Compound	Symmetry	Method	Result
LiHS	P4/nmm	time-dependent LDA	main EELS peak energy (TDDFT) 17.1 eV
Tl3BiF6	#146	DD-RSH-CAM with spin-orbit coupling	calculated band gap 5.42 eV
ScRh6SiP3	#174	r2SCAN	enthalpy of formation -0.99 eV atom⁻¹
K2NiP2	#63	r2SCAN+rVV10	enthalpy of formation -0.35 eV atom⁻¹
TbFeC2	Amm2	r2SCAN	bulk elastic modulus 156 GPa
Cs3Cd4As4	#139	r2SCAN	net spin moment 0.00 μ_B/atom
KInH3	Pm-3m	r2SCAN	net spin moment 0.00 μ_B/atom
ThRh	Cmcm	r2SCAN	mean atomic volume 23.2 Å³ per atom